Computed values

PBE gives the (111) surface of In in Im-3m (8.8 Å film) (remark: doubtful) a density of states at the Fermi energy of 0.298 states/eV per atom.
PBE gives the (010) facet of orthorhombic PtSi in Pnma (film thickness 9.0 Å) (remark: doubtful) a density of states at the Fermi energy of 0.340 states/eV per atom.
optB88-vdW predicts that a sheet of SbGaSe2Te in R3m (3 layers) has a density of states at the Fermi energy of 0.145 states/eV per atom.
r2SCAN gives the (010) surface of TiSi2 in Immm (11.9 Å film) a density of states at the Fermi energy of 0.378 states/eV per atom.
PBEsol predicts that the (010) facet of orthorhombic CuW in Cmme (film thickness 8.2 Å) (remark: doubtful) has a density of states at the Fermi energy of 0.679 states/eV per atom.
WC predicts that the (010) facet of FeB-type TiSi (film thickness 5.4 Å) has a density of states at the Fermi energy of 0.534 states/eV per atom.
optB88-vdW predicts that 1T-PtSe₂ has a density of states at the Fermi energy of 0.281 states/eV per atom and an average band velocity magnitude at EF of 4.049 10⁵ m/s.
r2SCAN gives a (010) surface slab of NiPtGeSi (thickness of about 12 Å, with substitution of the outermost Pt by Pd) a density of states at the Fermi energy of 0.413 states/eV per atom.